DFT results

amorphous HfO2 with 6.7 OH per nm², N atom (bonded to 2 C and Mo, and to Hf of the surface) of intact adsorbed Mo(NMe2)4, coverage 0.84 per nm² / PBEsol ΔSCF on r²SCAN+rVV10 geometries (remark: not checked against measurements; one small patch, and a learned potential made the glass; a lower magnetic state wasn't used; at best metastable, as a reacted form is lower) / N 1s core-level shift (CLS) vs. N bonded to 2 C and Mo in gas-phase Mo(NMe2)4: -0.90 eV